PdInSn [P6_3mc, No. 186] by PET-OMat-S (machine-learned potential) -> energy of formation -0.31 eV per atom
ordered Ta5Mo0.5W0.5 [P-1, No. 2] by DFT-PBEsol -> mean distance from W to its 8 nearest neighbours 2.781 Å
SrYB2O6 [R-3] by HISS (remark: without LO-TO splitting) -> top optical phonon 1287 cm⁻¹
antifluorite Li2O, +1% uniaxial strain along [001], other dimensions held by PBEsol+D3(BJ) -> energy relative to the unstrained cell 0.498 meV/atom, uniaxial stress, positive in tension 2.054 GPa